Crystal; Space group; Functional; Atomic volume [Å^3/atom]
AcRuO4Br; C2/m; r²SCAN; 21
Y2CuN; Cmcm; r²SCAN; 18